Relaxed structures from a DFT study of these cases:
- a 2-atom Nb cluster on α-cristobalite SiO2(101) with 2.4 OSiMe3 and 2.4 OH per nm²
- a single Nb adatom on α-cristobalite SiO2(101) with 2.4 OSiMe3 and 2.4 OH per nm²
- a 3-atom Nb cluster on α-cristobalite SiO2(101) with 2.4 OSiMe3 and 2.4 OH per nm²
- a 4-atom Nb cluster on α-cristobalite SiO2(101) with 2.4 OSiMe3 and 2.4 OH per nm²
- a 5-atom Nb cluster on α-cristobalite SiO2(101) with 2.4 OSiMe3 and 2.4 OH per nm²
- a 6-atom Nb cluster on α-cristobalite SiO2(101) with 2.4 OSiMe3 and 2.4 OH per nm²

They can include metastable forms and reference structures, such as a clean host or a free molecule. Learned potentials proposed many of the starting structures, and made any amorphous part.

A slab (C12H48NbO64Si36, net moment 5 μB), relaxed in r2SCAN+rVV10 with the first 40 atoms held:
161
Lattice="12.8567 0 0 -2.0524 12.6918 0 0 0 30.6" pbc="T T F"
H 7.08 2.814 2
H 3.353 5.987 2
H -0.375 9.16 2
H 8.755 12.333 2
H 1.73 0.184 2.474
H 10.859 3.357 2.474
H 7.132 6.53 2.474
H 3.405 9.703 2.474
O 5.86 1.102 3.332
O 2.133 4.275 3.332
O 11.262 7.448 3.332
O 7.535 10.621 3.332
Si 6.589 2.542 3.355
Si 2.862 5.715 3.355
Si -0.866 8.888 3.355
Si 8.264 12.061 3.355
Si 2.254 0.294 3.843
O 9.266 0.518 3.774
Si 11.383 3.467 3.843
O 5.539 3.691 3.774
Si 7.656 6.64 3.843
O 1.812 6.864 3.774
Si 3.929 9.813 3.843
O 10.942 10.037 3.774
O 0 2.816 3.898
O 9.129 5.989 3.898
O 5.402 9.162 3.898
O 1.675 12.335 3.898
Si 5.232 0.017 4.345
O 2.383 1.84 4.29
Si 1.505 3.19 4.345
O 11.512 5.013 4.29
Si 10.634 6.363 4.345
O 7.785 8.186 4.29
Si 6.907 9.536 4.345
O 4.058 11.358 4.29
O 7.806 2.577 4.414
O 4.078 5.75 4.414
O 0.351 8.923 4.414
O 9.48 12.096 4.414
Si 9.104 1.722 4.835
Si 5.377 4.891 4.85
Si 1.648 8.069 4.841
O 10.41 2.673 4.867
O 6.681 5.846 4.867
O 2.957 9.017 4.867
Si 10.777 11.234 4.852
O -0.775 12.19 4.867
O 5.269 0.648 5.83
O 1.533 3.802 5.845
O 10.684 6.995 5.832
O 6.929 10.155 5.848
O 8.888 1.119 6.31
O 5.186 4.304 6.343
O 1.431 7.49 6.328
O 10.58 10.621 6.333
O 9.551 5.119 7.244
Si 4.805 0.24 7.319
O 0.434 1.94 7.321
Si 10.221 6.59 7.324
O 5.833 8.276 7.288
O 2.073 11.465 7.256
Si 1.089 3.414 7.351
Si 6.488 9.753 7.35
O 11.082 0.574 7.7
O 3.612 6.938 7.71
Si 9.597 1.189 7.755
O 7.345 3.771 7.799
Si 5.84 4.354 7.821
Si 2.124 7.557 7.782
O -0.117 10.073 7.785
Si -1.615 10.679 7.81
O 3.712 1.295 7.859
O 0.002 4.476 7.897
O 9.121 7.644 7.855
O 5.391 10.788 7.938
O 6.078 0.289 8.308
Si 12.552 0.888 8.308
O 9.699 2.711 8.295
O 2.361 3.483 8.345
Si 8.858 4.088 8.281
O 11.48 6.639 8.332
Si 5.083 7.255 8.295
O 2.234 9.073 8.348
Si 1.372 10.443 8.302
O -1.503 12.207 8.326
O 5.918 5.874 8.386
O 7.745 9.803 8.361
O 8.693 0.315 8.757
O 4.943 3.455 8.812
Si -0.109 5.776 8.849
O 1.232 6.677 8.788
O 10.331 9.806 8.819
Si 5.288 12.128 8.843
Si 3.59 2.566 8.854
Si 8.99 8.902 8.867
O 12.512 1.401 9.836
O 8.922 4.672 9.796
O 5.034 7.852 9.806
O 1.392 11.057 9.806
H 4.596 8.698 9.942
H 1.011 11.93 9.945
H 8.327 5.391 10.033
H 11.897 2.088 10.145
O 3.331 2.018 10.343
O -0.295 5.352 10.388
O 8.746 8.359 10.355
O 5.099 11.779 10.405
H 7.312 2.231 10.477
H -0.058 8.392 10.708
H 5.689 1.719 10.941
H 11.066 8.107 10.881
H 6.651 6.189 11.096
H 6.414 9.938 11.086
H 9.649 0.979 11.187
C 6.723 1.775 11.279
H 3.587 4.984 11.252
H 0.76 3.451 11.449
C -0.829 7.992 11.375
Si 7.404 0.099 11.707
H 5.037 4.108 11.739
Si -0.395 6.235 11.79
Si 7.99 8.158 11.815
Si 3.07 2.633 11.873
C 7.308 6.427 11.937
C 9.238 0.354 12.01
H 0.776 1.794 12.044
C 3.98 4.257 11.967
H 8.07 5.65 12.043
C 6.621 9.399 12.009
H 7.799 12.145 12.038
H 6.779 2.451 12.137
H 10.308 5.104 12.121
H 1.998 6.741 12.076
C 1.243 2.775 12.155
Nb 10.223 2.819 12.341
H -0.829 8.617 12.27
H 5.693 8.918 12.325
C 1.224 6.29 12.701
C 11.19 5.268 12.77
H 6.683 6.368 12.833
H 6.892 10.133 12.769
H 3.39 0.4 12.871
H 3.475 11.774 12.921
H 9.374 0.85 12.998
H 11.681 4.306 13.046
H 3.91 4.704 12.962
H 1.576 5.314 13.026
C 3.72 1.413 13.116
H 9.672 9.446 13.087
H 4.805 1.408 13.189
H 1.038 3.122 13.171
H 10.009 7.72 13.227
C 9.213 8.46 13.185
C 4.514 12.002 13.163
H 5.002 11.069 13.444
H 1.11 6.922 13.586
H 10.85 5.724 13.7
H 4.521 12.661 14.033
H 3.318 1.653 14.104
H 8.681 8.436 14.141

A slab (C12H48NbO64Si36, net moment 5 μB), relaxed in r2SCAN+rVV10 with the first 40 atoms held:
161
Lattice="12.8567 0 0 -2.0524 12.6918 0 0 0 30.6" pbc="T T F"
H 7.08 2.814 2
H 3.353 5.987 2
H -0.375 9.16 2
H 8.755 12.333 2
H 1.73 0.184 2.474
H 10.859 3.357 2.474
H 7.132 6.53 2.474
H 3.405 9.703 2.474
O 5.86 1.102 3.332
O 2.133 4.275 3.332
O 11.262 7.448 3.332
O 7.535 10.621 3.332
Si 6.589 2.542 3.355
Si 2.862 5.715 3.355
Si -0.866 8.888 3.355
Si 8.264 12.061 3.355
Si 2.254 0.294 3.843
O 9.266 0.518 3.774
Si 11.383 3.467 3.843
O 5.539 3.691 3.774
Si 7.656 6.64 3.843
O 1.812 6.864 3.774
Si 3.929 9.813 3.843
O 10.942 10.037 3.774
O 0 2.816 3.898
O 9.129 5.989 3.898
O 5.402 9.162 3.898
O 1.675 12.335 3.898
Si 5.232 0.017 4.345
O 2.383 1.84 4.29
Si 1.505 3.19 4.345
O 11.512 5.013 4.29
Si 10.634 6.363 4.345
O 7.785 8.186 4.29
Si 6.907 9.536 4.345
O 4.058 11.358 4.29
O 7.806 2.577 4.414
O 4.078 5.75 4.414
O 0.351 8.923 4.414
O 9.48 12.096 4.414
Si 9.104 1.723 4.836
Si 5.377 4.892 4.848
Si 1.649 8.068 4.839
Si 10.779 11.232 4.848
O 10.412 2.671 4.867
O 6.682 5.846 4.866
O 2.956 9.017 4.866
O -0.779 12.197 4.869
O 5.263 0.633 5.838
O 10.676 7.01 5.824
O 6.944 10.167 5.839
O 1.507 3.802 5.851
O 8.9 1.125 6.316
O 5.188 4.299 6.336
O 1.436 7.469 6.318
O 10.598 10.598 6.323
O 9.635 5.098 7.25
Si 4.82 0.24 7.343
Si 10.251 6.591 7.323
O 5.851 8.272 7.251
Si 6.5 9.749 7.335
O 2.078 11.474 7.301
O 0.476 1.974 7.414
Si 1.135 3.453 7.384
O 11.102 0.596 7.692
O 7.397 3.788 7.717
O 3.645 6.913 7.661
Si 9.598 1.187 7.765
Si 5.89 4.358 7.792
Si 2.166 7.551 7.755
O -0.095 10.054 7.806
Si -1.599 10.632 7.798
O 3.747 1.317 7.88
O 9.126 7.602 7.885
O 5.399 10.779 7.915
O 0.044 4.476 7.995
O 6.112 0.288 8.31
Si 12.575 0.858 8.277
O 9.706 2.697 8.329
O 2.441 3.527 8.324
Si 8.887 4.09 8.272
O 11.536 6.679 8.293
Si 5.11 7.246 8.259
O 2.294 9.072 8.287
O 7.759 9.789 8.342
Si 1.397 10.424 8.333
O -1.507 12.176 8.299
O 5.963 5.878 8.352
O 8.724 0.279 8.756
O 5.027 3.453 8.805
O 1.285 6.69 8.786
O 10.339 9.769 8.8
Si 5.306 12.103 8.845
Si 3.657 2.596 8.863
Si -0.078 5.83 8.881
Si 8.986 8.882 8.875
O 8.902 4.672 9.783
O 5.041 7.837 9.768
O 1.437 10.978 9.847
O 12.513 1.287 9.879
H 4.635 8.7 9.905
H 8.421 5.483 9.973
H 12.31 2.193 10.14
H 0.675 11.436 10.251
O 3.388 2.122 10.368
O -0.305 5.504 10.439
O 8.721 8.362 10.363
H -0.001 8.605 10.446
O 5.124 11.707 10.39
H 7.63 2.144 10.655
H 5.934 1.748 10.947
H 11.171 8.299 10.87
H 3.943 5.078 11.175
C -0.663 8.241 11.236
H 9.825 0.334 11.323
H 6.381 9.898 11.334
C 6.937 1.694 11.372
H 0.95 3.728 11.379
Nb -1.892 12.339 11.414
H 6.915 6.065 11.451
H 2.275 6.934 11.465
H 5.3 4.083 11.7
Si -0.146 6.531 11.755
Si 5.384 12.632 11.759
Si 3.215 2.799 11.879
C 4.261 4.342 11.917
Si 8.099 8.184 11.89
H 8.539 5.703 12.082
H 5.663 8.49 12.111
H -0.564 8.939 12.072
C 6.529 9.153 12.115
H 0.883 2.139 12.195
C 1.404 3.11 12.156
C 7.692 6.385 12.154
C 7.203 12.654 12.181
H 6.962 2.314 12.272
C 1.628 6.655 12.301
H 7.608 11.679 12.453
H 2.015 5.737 12.738
H 10.605 5.742 12.787
H 3.298 11.805 12.752
H 4.234 4.827 12.895
H 9.648 9.824 12.875
H 3.288 0.61 12.992
H 9.438 0.644 13.016
H 1.23 3.595 13.119
C 11.651 5.789 13.09
H 1.709 7.445 13.053
C 9.355 8.794 13.119
H 6.554 9.673 13.075
C 4.337 11.856 13.082
H 4.846 1.432 13.172
C 3.768 1.578 13.161
H 7.264 6.268 13.154
H 10.257 8.187 13.156
H 11.978 4.769 13.304
H 4.668 10.837 13.287
H 11.71 6.361 14.019
H 4.369 12.418 14.018
H 8.913 8.805 14.119
H 3.465 1.925 14.152

A slab (C12H48NbO64Si36, net moment 5 μB), relaxed in r2SCAN+rVV10 with the first 40 atoms held:
161
Lattice="12.8567 0 0 -2.0524 12.6918 0 0 0 30.6" pbc="T T F"
H 7.08 2.814 2
H 3.353 5.987 2
H -0.375 9.16 2
H 8.755 12.333 2
H 1.73 0.184 2.474
H 10.859 3.357 2.474
H 7.132 6.53 2.474
H 3.405 9.703 2.474
O 5.86 1.102 3.332
O 2.133 4.275 3.332
O 11.262 7.448 3.332
O 7.535 10.621 3.332
Si 6.589 2.542 3.355
Si 2.862 5.715 3.355
Si -0.866 8.888 3.355
Si 8.264 12.061 3.355
Si 2.254 0.294 3.843
O 9.266 0.518 3.774
Si 11.383 3.467 3.843
O 5.539 3.691 3.774
Si 7.656 6.64 3.843
O 1.812 6.864 3.774
Si 3.929 9.813 3.843
O 10.942 10.037 3.774
O 0 2.816 3.898
O 9.129 5.989 3.898
O 5.402 9.162 3.898
O 1.675 12.335 3.898
Si 5.232 0.017 4.345
O 2.383 1.84 4.29
Si 1.505 3.19 4.345
O 11.512 5.013 4.29
Si 10.634 6.363 4.345
O 7.785 8.186 4.29
Si 6.907 9.536 4.345
O 4.058 11.358 4.29
O 7.806 2.577 4.414
O 4.078 5.75 4.414
O 0.351 8.923 4.414
O 9.48 12.096 4.414
Si 9.104 1.724 4.831
Si 5.376 4.891 4.849
Si 1.649 8.065 4.841
O 10.412 2.671 4.867
O 6.68 5.845 4.867
O 2.953 9.02 4.869
Si 10.776 11.235 4.854
O -0.772 12.187 4.867
O 5.297 0.644 5.832
O 1.553 3.807 5.843
O 10.686 7.001 5.83
O 6.899 10.141 5.856
O 8.871 1.127 6.302
O 5.18 4.286 6.333
O 1.436 7.465 6.322
O 10.571 10.65 6.347
O 9.521 5.117 7.192
O 2.073 11.468 7.237
Si 4.824 0.24 7.316
O 0.462 1.912 7.269
Si 1.103 3.394 7.338
Si 10.206 6.579 7.313
O 5.788 8.287 7.328
Si 6.462 9.754 7.369
O 11.078 0.583 7.65
Si 9.593 1.202 7.738
O 3.714 1.288 7.832
O 7.344 3.743 7.782
Si 5.845 4.344 7.806
O 3.594 6.917 7.766
Si 2.102 7.518 7.79
O -0.146 10.121 7.806
Si -1.659 10.7 7.838
O -0.007 4.43 7.886
O 9.115 7.635 7.854
O 5.39 10.809 7.972
Si 1.365 10.433 8.246
O 6.058 0.273 8.348
Si 12.532 0.916 8.276
O 9.716 2.725 8.276
Si 8.853 4.091 8.252
O 5.936 5.867 8.345
O 11.458 6.588 8.33
Si 5.075 7.24 8.339
O 2.188 9.056 8.316
O 2.355 3.453 8.358
O 7.739 9.798 8.354
O -1.563 12.216 8.398
O 8.693 0.338 8.742
Si 3.604 2.547 8.846
O 4.944 3.45 8.802
O 1.195 6.645 8.784
O 10.312 9.791 8.829
Si -0.135 5.725 8.852
Si 8.967 8.886 8.874
Si 5.298 12.145 8.885
O 12.436 1.539 9.768
O 8.934 4.694 9.754
O 1.433 11.073 9.776
H 12.086 2.428 9.882
O 5.074 7.765 9.865
H 1.188 12.001 9.906
H 8.362 5.432 9.988
H 4.424 8.415 10.199
O 3.376 1.955 10.323
O -0.325 5.244 10.372
O 8.709 8.338 10.354
O 5.154 11.866 10.463
H 7.733 2.362 10.578
H -0.122 8.258 10.692
H 10.998 7.957 10.877
H 10.028 0.737 11.031
H 6.082 1.895 10.984
H 6.631 6.131 11.06
H 6.286 9.824 11.124
H 3.591 4.919 11.209
C 7.113 1.893 11.345
C -0.891 7.858 11.364
H 0.816 3.352 11.512
Nb 2.441 9.952 11.494
Si 7.711 0.165 11.722
H 5.06 4.087 11.72
Si -0.444 6.108 11.802
Si 7.955 8.103 11.815
C 9.571 0.187 11.855
Si 3.138 2.561 11.865
C 3.997 4.212 11.937
C 7.287 6.364 11.903
H 7.955 11.879 11.865
H 0.859 1.663 12.013
H 8.061 5.601 11.996
H 1.962 6.602 12.045
C 6.591 9.338 12.049
H 7.163 2.531 12.232
C 1.311 2.643 12.177
H 10.208 5.101 12.259
H -0.884 8.495 12.251
H 5.7 8.862 12.468
C 1.19 6.167 12.686
H 6.913 10.112 12.746
H 3.601 0.332 12.847
H 9.864 0.684 12.785
C 11.154 5.17 12.799
H 6.664 6.288 12.799
H 3.906 4.672 12.924
H 11.515 4.15 12.959
H 1.532 5.195 13.037
C 3.89 1.365 13.07
H 4.978 1.412 13.072
H 9.665 9.342 13.104
H 1.109 2.94 13.209
H 9.96 7.604 13.225
C 9.183 8.365 13.188
H 3.835 12.025 13.183
C 4.906 12.213 13.296
H 1.09 6.826 13.554
H 5.365 11.277 13.613
H 10.969 5.613 13.779
H 7.092 0.25 14.101
H 3.545 1.588 14.083
H 8.646 8.343 14.141

A slab (C12H48NbO64Si36, net moment 1 μB), relaxed in r2SCAN+rVV10 with the first 40 atoms held:
161
Lattice="12.8567 0 0 -2.0524 12.6918 0 0 0 30.6" pbc="T T F"
H 7.08 2.814 2
H 3.353 5.987 2
H -0.375 9.16 2
H 8.755 12.333 2
H 1.73 0.184 2.474
H 10.859 3.357 2.474
H 7.132 6.53 2.474
H 3.405 9.703 2.474
O 5.86 1.102 3.332
O 2.133 4.275 3.332
O 11.262 7.448 3.332
O 7.535 10.621 3.332
Si 6.589 2.542 3.355
Si 2.862 5.715 3.355
Si -0.866 8.888 3.355
Si 8.264 12.061 3.355
Si 2.254 0.294 3.843
O 9.266 0.518 3.774
Si 11.383 3.467 3.843
O 5.539 3.691 3.774
Si 7.656 6.64 3.843
O 1.812 6.864 3.774
Si 3.929 9.813 3.843
O 10.942 10.037 3.774
O 0 2.816 3.898
O 9.129 5.989 3.898
O 5.402 9.162 3.898
O 1.675 12.335 3.898
Si 5.232 0.017 4.345
O 2.383 1.84 4.29
Si 1.505 3.19 4.345
O 11.512 5.013 4.29
Si 10.634 6.363 4.345
O 7.785 8.186 4.29
Si 6.907 9.536 4.345
O 4.058 11.358 4.29
O 7.806 2.577 4.414
O 4.078 5.75 4.414
O 0.351 8.923 4.414
O 9.48 12.096 4.414
Si 9.101 1.722 4.839
Si 1.647 8.067 4.823
O 10.411 2.668 4.868
Si 5.374 4.89 4.857
O 6.681 5.843 4.864
O 2.952 9.019 4.868
Si 10.785 11.237 4.86
O -0.773 12.197 4.863
O 5.235 0.656 5.826
O 1.543 3.822 5.837
O 6.947 10.154 5.838
O 10.675 6.966 5.851
O 8.856 1.139 6.321
O 1.383 7.429 6.27
O 5.171 4.311 6.352
O 10.677 10.653 6.369
O 0.371 1.969 7.238
Si 4.748 0.309 7.32
Si 1.042 3.438 7.323
O 9.435 5.178 7.295
O 5.784 8.307 7.289
Si 6.457 9.771 7.328
O 2.02 11.531 7.316
Si 10.176 6.615 7.35
O 3.59 6.852 7.611
O 11.022 0.605 7.707
Si 2.117 7.494 7.695
Si 9.542 1.235 7.777
O 3.673 1.384 7.84
O 7.273 3.766 7.849
O -0.071 4.49 7.841
O 5.357 10.87 7.806
Si 5.785 4.394 7.85
O 9.125 7.731 7.853
Si -1.617 10.764 7.889
O -0.111 10.184 8.057
O 2.273 9.038 8.158
O 6.033 0.371 8.295
Si 12.489 0.974 8.279
O 9.645 2.755 8.314
Si 8.775 4.122 8.331
Si 5.009 7.28 8.286
Si 1.458 10.414 8.339
O 2.26 3.495 8.379
O 5.891 5.921 8.382
O 11.406 6.608 8.405
O 7.691 9.849 8.361
O -1.57 12.299 8.393
O 1.182 6.688 8.715
O 8.631 0.366 8.789
O 4.85 3.535 8.849
Si -0.139 5.763 8.843
O 10.28 9.899 8.85
Si 5.238 12.174 8.753
Si 3.521 2.617 8.885
Si 8.951 8.974 8.881
O 4.727 7.983 9.694
O 12.413 1.616 9.762
H 12.072 2.508 9.876
O 8.834 4.672 9.855
O 1.869 10.789 9.882
H 8.471 5.543 10.043
O 4.957 11.654 10.266
O 3.266 2.048 10.356
O -0.185 5.299 10.386
O 8.676 8.447 10.366
H 1.42 11.472 10.39
H 2.905 6.215 10.627
Nb 4.275 9.578 10.722
H 1.04 8.344 10.898
H -0.68 8.034 11.175
H 5.93 9.394 11.191
H 7.542 1.808 11.293
H 2.648 4.596 11.283
H 9.818 0.197 11.369
H 10.551 6.367 11.435
H 7.678 11.121 11.381
C 2.473 5.659 11.458
H 11.123 9.855 11.525
C 0.325 7.852 11.558
Si 0.66 6.022 11.657
H 5.922 1.3 11.771
H 3.14 8.806 11.822
H 0.398 12.08 11.842
H 0.773 3.068 11.884
C 7.334 12.027 11.882
Si 5.475 12.1 11.867
C 6.982 1.185 11.999
H 0.505 1.335 11.956
Si 2.923 1.815 11.958
Si 9.149 8.386 11.96
H 2.16 12.358 12.041
C 9.887 6.7 12.234
C 3.216 0.008 12.324
C 1.135 2.142 12.328
H 9.094 5.953 12.331
C 10.337 9.791 12.277
H 9.802 10.743 12.281
H 4.806 3.389 12.393
H 3.023 5.949 12.357
H 0.407 8.336 12.534
C 4.556 10.755 12.663
H 6.908 7.816 12.842
H 7.719 12.016 12.905
H 7.153 1.588 13.001
C 4.039 2.899 12.996
H 3.55 11.025 13.005
H 11.986 4.677 13.097
C 7.698 8.52 13.111
H 7.254 9.513 13.135
H 10.449 6.685 13.17
C 0.02 5.288 13.255
H 10.816 9.674 13.253
H 1.001 2.215 13.41
H 1.062 12.51 13.396
H 3.465 3.681 13.496
H 5.046 10.192 13.454
H 0.775 4.661 13.731
H 4.546 2.315 13.766
H -0.24 6.08 13.96
H 8.041 8.273 14.121

A slab (C12H48NbO64Si36, net moment 5 μB), relaxed in PBEsol with the first 40 atoms held:
161
Lattice="12.8567 0 0 -2.0524 12.6918 0 0 0 30.6" pbc="T T F"
H 7.08 2.814 2
H 3.353 5.987 2
H -0.375 9.16 2
H 8.755 12.333 2
H 1.73 0.184 2.474
H 10.859 3.357 2.474
H 7.132 6.53 2.474
H 3.405 9.703 2.474
O 5.86 1.102 3.332
O 2.133 4.275 3.332
O 11.262 7.448 3.332
O 7.535 10.621 3.332
Si 6.589 2.542 3.355
Si 2.862 5.715 3.355
Si -0.866 8.888 3.355
Si 8.264 12.061 3.355
Si 2.254 0.294 3.843
O 9.266 0.518 3.774
Si 11.383 3.467 3.843
O 5.539 3.691 3.774
Si 7.656 6.64 3.843
O 1.812 6.864 3.774
Si 3.929 9.813 3.843
O 10.942 10.037 3.774
O 0 2.816 3.898
O 9.129 5.989 3.898
O 5.402 9.162 3.898
O 1.675 12.335 3.898
Si 5.232 0.017 4.345
O 2.383 1.84 4.29
Si 1.505 3.19 4.345
O 11.512 5.013 4.29
Si 10.634 6.363 4.345
O 7.785 8.186 4.29
Si 6.907 9.536 4.345
O 4.058 11.358 4.29
O 7.806 2.577 4.414
O 4.078 5.75 4.414
O 0.351 8.923 4.414
O 9.48 12.096 4.414
Si 1.65 8.068 4.848
Si 9.107 1.721 4.851
O 10.418 2.672 4.883
Si 5.379 4.891 4.861
O 6.688 5.846 4.881
O 2.962 9.017 4.882
Si 10.78 11.232 4.857
O -0.774 12.198 4.885
O 10.688 6.995 5.841
O 6.958 10.164 5.849
O 5.272 0.622 5.854
O 1.497 3.794 5.867
O 8.901 1.13 6.343
O 1.413 7.481 6.334
O 10.583 10.598 6.338
O 5.182 4.306 6.36
O 9.664 5.071 7.288
Si 10.275 6.572 7.349
O 5.878 8.249 7.256
O 2.081 11.462 7.323
Si 4.835 0.228 7.371
Si 1.145 3.444 7.413
Si 6.522 9.732 7.351
O 0.484 1.959 7.452
O 3.646 6.915 7.625
O 11.103 0.592 7.736
O 7.398 3.8 7.734
Si 9.592 1.184 7.806
Si 5.884 4.367 7.825
Si 2.166 7.556 7.767
O -0.094 10.029 7.793
Si -1.597 10.621 7.814
O 3.762 1.309 7.918
O 9.135 7.577 7.911
O 5.408 10.755 7.936
O 0.049 4.456 8.055
Si 12.58 0.846 8.324
O 2.461 3.528 8.345
Si 8.882 4.092 8.323
O 11.555 6.674 8.335
Si 5.095 7.255 8.273
O 2.301 9.071 8.334
O -1.489 12.164 8.333
O 6.122 0.263 8.358
O 9.691 2.687 8.403
O 5.946 5.883 8.411
O 7.779 9.775 8.371
Si 1.385 10.42 8.361
O 8.732 0.261 8.807
O 1.313 6.679 8.817
O 10.361 9.751 8.836
Si 3.668 2.59 8.909
O 5.043 3.451 8.856
Si -0.057 5.823 8.937
Si 9.005 8.858 8.909
Si 5.318 12.068 8.892
O 8.878 4.677 9.84
O 4.965 7.875 9.773
O 12.533 1.267 9.938
H 4.572 8.761 9.852
O 1.384 10.974 9.883
H 8.483 5.551 9.997
H 12.351 2.186 10.208
H 0.591 11.431 10.259
O 3.384 2.119 10.417
O 8.752 8.325 10.401
O 5.142 11.624 10.433
O -0.266 5.523 10.513
H 0.212 8.666 10.526
H 7.652 2.072 10.934
H 11.365 8.37 10.951
H 5.937 1.63 11.14
H 2.467 6.815 11.334
C -0.458 8.292 11.316
Nb -1.939 12.338 11.418
H 9.871 0.097 11.463
H 0.979 3.745 11.508
C 6.937 1.553 11.594
H 4.144 4.893 11.615
H 6.396 9.809 11.631
Si 0.041 6.567 11.809
H 7.335 5.912 11.941
H 5.803 8.164 11.934
Si 5.391 12.473 11.865
Si 3.179 2.619 11.998
Si 8.269 8.207 11.993
H 0.796 2.095 12.235
H 5.375 3.737 12.176
H 9.103 5.828 12.153
C 1.856 6.6 12.224
C 6.564 8.901 12.227
H -0.34 8.98 12.171
C 1.384 3.045 12.257
C 4.329 4.057 12.306
C 7.205 12.452 12.318
C 8.2 6.394 12.426
H 6.926 2.096 12.553
H 9.643 10.16 12.641
H 7.568 11.461 12.624
H 2.208 5.659 12.669
H 2.957 0.311 12.804
H 3.303 11.527 12.797
H 2.037 7.407 12.954
H 4.622 0.901 13.11
C 3.561 1.185 13.116
H 10.849 5.973 13.118
H 10.463 8.639 13.121
C 9.486 9.138 13.057
C 4.346 11.606 13.139
H 9.44 0.457 13.154
H 1.232 3.486 13.257
H 4.216 4.438 13.334
C -0.92 5.913 13.265
H 6.417 9.152 13.29
H 4.721 10.587 13.315
H -0.661 4.86 13.459
H 8.053 6.283 13.513
H 9.089 9.252 14.079
H 4.353 12.144 14.101
H 3.276 1.432 14.152
H -0.669 6.494 14.168

A slab (C12H48NbO64Si36, net moment 5 μB), relaxed in rev-vdW-DF2 with the first 40 atoms held:
161
Lattice="12.8567 0 0 -2.0524 12.6918 0 0 0 30.6" pbc="T T F"
H 7.08 2.814 2
H 3.353 5.987 2
H -0.375 9.16 2
H 8.755 12.333 2
H 1.73 0.184 2.474
H 10.859 3.357 2.474
H 7.132 6.53 2.474
H 3.405 9.703 2.474
O 5.86 1.102 3.332
O 2.133 4.275 3.332
O 11.262 7.448 3.332
O 7.535 10.621 3.332
Si 6.589 2.542 3.355
Si 2.862 5.715 3.355
Si -0.866 8.888 3.355
Si 8.264 12.061 3.355
Si 2.254 0.294 3.843
O 9.266 0.518 3.774
Si 11.383 3.467 3.843
O 5.539 3.691 3.774
Si 7.656 6.64 3.843
O 1.812 6.864 3.774
Si 3.929 9.813 3.843
O 10.942 10.037 3.774
O 0 2.816 3.898
O 9.129 5.989 3.898
O 5.402 9.162 3.898
O 1.675 12.335 3.898
Si 5.232 0.017 4.345
O 2.383 1.84 4.29
Si 1.505 3.19 4.345
O 11.512 5.013 4.29
Si 10.634 6.363 4.345
O 7.785 8.186 4.29
Si 6.907 9.536 4.345
O 4.058 11.358 4.29
O 7.806 2.577 4.414
O 4.078 5.75 4.414
O 0.351 8.923 4.414
O 9.48 12.096 4.414
Si 9.106 1.719 4.855
O 10.42 2.672 4.893
Si 5.379 4.888 4.866
O 6.689 5.847 4.891
Si 1.649 8.065 4.855
O 2.964 9.017 4.891
Si 10.779 11.228 4.866
O -0.772 12.198 4.895
O 10.682 7.015 5.836
O 5.263 0.637 5.851
O 1.503 3.809 5.865
O 6.949 10.17 5.852
O 8.89 1.109 6.34
O 1.413 7.457 6.337
O 10.586 10.579 6.345
O 5.182 4.282 6.359
O 9.613 5.097 7.262
Si 10.233 6.6 7.34
O 5.83 8.266 7.261
O 2.048 11.467 7.309
Si 4.795 0.244 7.361
O 0.442 1.971 7.416
Si 1.108 3.459 7.403
Si 6.479 9.754 7.353
O 11.091 0.539 7.737
O 3.634 6.865 7.665
Si 9.591 1.169 7.801
O 7.393 3.743 7.761
Si 5.885 4.342 7.827
Si 2.159 7.534 7.777
O -0.102 10.001 7.843
Si -1.604 10.614 7.83
O 3.704 1.324 7.888
O 9.09 7.619 7.883
O 5.359 10.791 7.914
O -0.001 4.48 8.017
Si 12.575 0.84 8.306
Si 8.89 4.079 8.309
O 11.502 6.699 8.345
Si 5.096 7.232 8.282
O 2.322 9.062 8.315
O -1.469 12.17 8.32
O 6.072 0.301 8.364
O 9.738 2.69 8.361
O 2.403 3.538 8.376
O 5.982 5.872 8.386
O 7.72 9.804 8.399
Si 1.395 10.408 8.365
O 8.697 0.287 8.812
O 1.272 6.69 8.83
Si 3.626 2.592 8.904
O 5.006 3.454 8.855
Si -0.106 5.833 8.928
Si 8.956 8.879 8.915
O 10.316 9.779 8.855
Si 5.274 12.098 8.886
O 8.917 4.662 9.831
O 4.994 7.828 9.798
O 12.53 1.279 9.921
H 4.551 8.686 9.917
O 1.442 10.962 9.892
H 8.468 5.504 10.01
H 12.277 2.185 10.179
H 0.681 11.455 10.281
O 3.365 2.097 10.416
O 8.699 8.316 10.4
O 5.097 11.668 10.434
O -0.32 5.511 10.501
H 0.045 8.646 10.503
H 7.692 2.132 10.805
H 11.201 8.336 10.916
H 5.968 1.744 11.012
H 3.996 5.05 11.292
C -0.628 8.278 11.292
H 9.844 0.175 11.388
H 0.938 3.738 11.445
H 2.332 6.896 11.442
H 6.313 9.824 11.445
C 6.959 1.662 11.479
Nb -1.894 12.355 11.467
H 7.023 5.962 11.666
H 5.333 4.011 11.827
Si -0.107 6.562 11.813
Si 5.372 12.575 11.832
Si 3.2 2.762 11.949
C 4.288 4.287 12.028
Si 8.117 8.168 11.964
H 5.65 8.322 12.117
H -0.53 8.978 12.138
C 1.387 3.112 12.23
H 8.714 5.709 12.191
C 6.481 9.036 12.19
H 0.846 2.143 12.276
C 7.831 6.351 12.308
C 1.692 6.682 12.311
C 7.197 12.549 12.262
H 6.953 2.251 12.41
H 7.565 11.564 12.578
H 2.071 5.78 12.805
H 9.617 9.947 12.816
H 3.265 11.717 12.809
H 10.661 5.801 12.941
H 3.219 0.531 13.003
H 4.248 4.753 13.026
H 1.803 7.523 13.015
H 9.454 0.569 13.079
C 9.362 8.919 13.142
C 4.309 11.783 13.148
C 3.712 1.494 13.216
H 1.231 3.61 13.2
C 11.726 5.848 13.204
H 10.292 8.345 13.218
H 6.452 9.496 13.188
H 4.795 1.334 13.253
H 7.481 6.243 13.348
H 12.057 4.826 13.441
H 4.656 10.764 13.368
H -1.032 6.455 14.117
H 8.92 8.988 14.148
H 4.33 12.359 14.086
H 3.381 1.82 14.215
